Computed values

With PET-MAD-S 1.6 (machine-learned potential), we obtain for a neutral La vacancy (12-fold site) in La2Zn2Al3 in P21/m (28-atom cell, from the pure elements) a formation energy of 3.8 eV.
Calculations on a neutral Cu antisite on the Ni site (Cu(Ni)) in Cu5NiPt2 in Pbam (pure-element reservoirs, 32-atom supercell) with vdW-DF2 (remark: doubtful: it includes the strain energy of another functional's geometry) yield a formation energy of -0.1 eV.
With PBEsol, we obtain for a neutral Ni antisite on the Ru site (Ni(Ru)) in NiCoRu2 in P-6m2 (pure-element reservoirs, 36-atom supercell) a formation energy of -0.1 eV.
Calculations on a neutral Ga monovacancy (V(Ga)) in GaMg3 in Pmmn (supercell of 32 atoms, under gallium-rich conditions) with r2SCAN yield a formation energy of 1.3 eV.
With r2SCAN, we obtain for a neutral Te-on-Zn antisite (next to 4 S) in Cd3Zn2S4Te in Imm2 (30-atom cell, from the pure elements) a formation energy of 3.4 eV.
With r2SCAN+rVV10, we obtain for a neutral Co monovacancy (V(Co)) in Cu2NiCo in P3m1 (pure-element reservoirs, 36-atom supercell) (remark: doubtful: it includes the strain energy of another functional's geometry) a formation energy of 1.7 eV.
Calculations on a neutral Li antisite on the Ta site (Li(Ta)) in AlCoTaLi in F-43m (pure-element reservoirs, 32-atom supercell) with r2SCAN+rVV10 yield a formation energy of 2.1 eV.
With WC, we obtain for neutral interstitial O (O(i)) in Ca6GeO8 in Fm-3m (pure-element reservoirs, 30-atom supercell) (remark: doubtful: it includes the strain energy of another functional's geometry) a formation energy of 0.4 eV.
Calculations on a neutral Co antisite on the Mo site (Co(Mo)) (next to 2 Co, 10 Mo and 2 Ti) in CoMo6Ti in C2/m (pure-element reservoirs, 24-atom supercell) with PBEsol yield a formation energy of 0.3 eV.
Calculations on a neutral Si antisite on the Fe site (Si(Fe)) in Co3FeSi4 in R3 (pure-element reservoirs, 32-atom supercell) with r2SCAN yield a formation energy of 2.4 eV.
With HSE06, we obtain for a neutral vanadium monovacancy (v(V)) (site 2 of 3) in Mo4WV3 in P4/mmm (pure-element reservoirs, 32-atom supercell) (remark: doubtful: it includes the strain energy of another functional's geometry) a formation energy of 4.7 eV.
Calculations on a neutral N interstitial defect (N(i)) in Sc2La3Ge3 in P6_3/mcm (pure-element reservoirs, 32-atom supercell) with HSE06 (remark: doubtful: it includes the strain energy of another functional's geometry) yield a formation energy of -2.9 eV.
With PBEsol, we obtain for a neutral F vacancy (site 2 of 6) in CsSnGaF6 in P1 (27-atom cell, from the pure elements) a formation energy of 5.1 eV.
Calculations on a neutral Sc monovacancy (V(Sc)) (site 2 of 2) in CuSc4C2Sb in P-6m2 (pure-element reservoirs, 32-atom supercell) with LDA (remark: doubtful: it includes the strain energy of another functional's geometry) yield a formation energy of 4.0 eV.
With PBEsol, we obtain for a neutral Ge monovacancy (V(Ge)) (next to 1 Ge, 2 Rh and 2 Ru) in RhRu3La2Ge4 in P-4m2 (pure-element reservoirs, 30-atom supercell) a formation energy of 3.9 eV.
With r2SCAN+SOC, we obtain for a neutral Ba monovacancy (V(Ba)) (14-fold site) in SnAl5CaBa4 in P-6m2 (pure-element reservoirs, 33-atom supercell) (remark: doubtful: it includes the strain energy of another functional's geometry) a formation energy of 1.7 eV.
Calculations on a neutral S monovacancy (V(S)) (site 2 of 4) in Cr5KS8 in C2/m (pure-element reservoirs, 28-atom supercell) with SevenNet-0 (machine-learned potential) (remark: not the ground state) yield a formation energy of 2.1 eV.
With N12, we obtain for a neutral P monovacancy (V(P)) (next to 2 La and 4 Y) in YLaP2 in P4/mmm (pure-element reservoirs, 32-atom supercell) (remark: doubtful: it includes the strain energy of another functional's geometry) a formation energy of 2.7 eV.
Calculations on a neutral Sc vacancy (next to 2 C and 1 N) in Sc8C3N in R-3m (24-atom cell, from the pure elements) with r2SCAN+rVV10 (remark: doubtful: it includes the strain energy of another functional's geometry) yield a formation energy of 4.1 eV.
With HSE06, we obtain for a neutral Sr monovacancy (V(Sr)) in SrBaSiO4 in P2_1/m (pure-element reservoirs, 28-atom supercell) (remark: doubtful: it includes the strain energy of another functional's geometry) a formation energy of 9.4 eV.
Calculations on neutral interstitial Ba (Ba(i)) in Ca4Sr3Ba2 in C2/m (pure-element reservoirs, 36-atom supercell) with optPBE-vdW (remark: doubtful: it includes the strain energy of another functional's geometry) yield a formation energy of 1.1 eV.
With r2SCAN, we obtain for a neutral Si vacancy (site 2 of 2) in Sn3Si2 in Imma (30-atom cell, Sn-rich) a formation energy of 2.4 eV.
With r2SCAN, we obtain for neutral interstitial Sn (Sn(i)) in Sn2Ni in Fm-3m (supercell of 24 atoms, under tin-rich conditions) (remark: doubtful) a formation energy of 4.3 eV.
Calculations on a neutral Mo monovacancy (V(Mo)) in MoAs2 in Cmc2_1 (supercell of 36 atoms, under arsenic-rich conditions) with MACE-MPA-0 (machine-learned potential) yield a formation energy of 0.9 eV.